First-principles data

Within BLYP, rhombohedral Ir3Cu2 (R-3m, #166) is found to have a DOS within ~0.2 eV of EF of 0.948 states/eV per atom.